Calculated properties

| formula | symmetry | method | Drude plasma energy ħΩ_p [eV] | RMS Fermi velocity [×10⁵ m/s] | ρλ [×10⁻¹⁶ Ω m²] | smallest intraband plasma frequency [eV] | highest plasma frequency ωp in any direction [eV] | electrical resistivity times electron mean free path (ρ·λ) for transport along the best axis [×10⁻¹⁶ Ω m²] |
|---|---|---|---|---|---|---|---|---|
| EuNpO₄(OH)·H₂O | P-1, no. 2 | DFT-r2SCAN | 0.18 | 0.15 | 265 | 0.10 | 0.26 | 147 |
| NiCa₂Ge | R3m, no. 160 | r2SCAN+rVV10 | 3.61 | 4.89 | 20.0 | 2.45 | 4.07 | 16.8 |